Calculated properties

When a t-ZrO2 (100) slab in vacuum (P42/nmc, 8 cation layers) (hkl in the 3.6 × 3.6 × 5.2 Å cell setting, 4 H2O/37 Å² adsorbed on each face) is calculated with r2SCAN on r2SCAN+rVV10 geometries (remark: the same calculation in r2SCAN+rVV10 missed its lab check), the surface energy σ (mean of both faces, relative to the crystal and free H2O at 0 K) is -0.50 J m-2. When B on Si's site at the Si core of the basal 30° Shockley partial in SiC in P63mc (4H polytype, Burgers vector 1/3⟨1-100⟩, line along ⟨11-20⟩, glide plane (0001), core structure: glide set, with its core atoms paired along the line, one defect per 12.3 Å of line) is calculated with HSE06 on r2SCAN geometries (remark: the same calculation in r2SCAN missed its lab check in Si), the segregation energy to the dislocation with E_F at VBM + 0.72 eV, sign chosen so that positive means attraction is 2.93 eV and the segregation energy to the dislocation with E_F at VBM + 2.96 eV, sign chosen so that positive means attraction is 0.72 eV.